First-principles data

Na₂CoSnO₄ (P2/m, #10), Bi replacing Sn (Bi_Sn), 1 in 4 by GW (G0W0@HSE06) (remark: doubtful) -> calculated width of the largest electronic gap close to EF 1.827 eV
Ti₂Ni (Fd-3m, #227), Mo replacing Ti (Mo_Ti) (6-fold site), 1 in 16 by LDA (remark: doubtful: it includes the strain energy of another functional's geometry) -> ΔE_sub 0.38 eV
ordered Sc₀.₂In₀.₈N (Cm, #8) by PBEsol -> ΔHf -0.32 eV per atom
Ga6Al2P3As5 (Pm) by r2SCAN -> unit-cell parameter a 7.905 Å, lattice parameter b 3.954 Å, unit-cell parameter c 11.18 Å
Y3CuO (Cmcm), neutral O vacancy, 30-atom cell by LDA -> density of electronic states g(E) within roughly 0.4 eV on either side of the Fermi level 0.851 states/eV per atom
ordered Zr₁.₅Ti₀.₅NbSb (I4mm, #107) by WC -> calculated bandgap energy 0.00 eV
ordered Zn₀.₅Cd₀.₅GeN₂ (Pc, #7) by PBEsol -> harmonic average of the effective mass of holes over crystal directions 0.448 m₀, E_mix (ref. ZnGeN₂ and CdGeN₂, both Pna21) 14.91 meV per atom
Sr₅Pb₃O₈ (Imm2, #44) by vdW-DF-C09 (remark: doubtful: it includes the strain energy of another functional's geometry) -> E_mix (ref. PbO and SrO, both Pbcm) -9.283 meV per atom
CaAu₂GaAl(100) surface (I-4m2, #119), 4.1 Å film by AM05 -> calculated bandgap energy 0.00 eV
Sc₂NiAl₈ (P4/mmm, #123), neutral Ni interstitial (Niᵢ), 44-atom cell, from the pure elements by PET-OMat-S (machine-learned potential) -> energy of formation -0.60 eV
HfTi4C2N3 (C2/m), neutral N vacancy (next to 1 Hf and 5 Ti), 30-atom cell by optPBE-vdW -> density of electronic states g(E) within roughly 0.4 eV on either side of the Fermi level 0.345 states/eV per atom
TiV3O8 (P1) by LDA -> density of electronic states g(E) within roughly 0.4 eV on either side of the Fermi level 0.447 states/eV per atom, electron spin polarization in an energy window around EF 78.04 %, largest atomic spin magnetic moment 1.117 μB